Simulation summary

| Compound | Symmetry | Method | Result |
|---|---|---|---|
| CdSnBi2 | Fm-3m | r2SCAN+rVV10 | wavelength at the reflectance minimum 690 nm; dip reflectance 60 % |
| Ca<sub>2</sub>K<sub>2</sub>O<sub>7</sub>Si<sub>2</sub> | P-31m | r2SCAN shifted to the HSE06 gap | index of refraction at 589 nm for light polarized perpendicular to the c-axis 1.67; refractive index n<sub>c</sub> at 589 nm 1.66 |